compound & space group & system & method & electronic density of states near the Fermi level (within about 0.2 eV) [states/eV per atom] \\
\hline
hexagonal ordered Ta₁.₅Nb₀.₅CN & P6̄m2 & (112̄0) surface, 7.4 Å film & PBEsol & 0.609 \\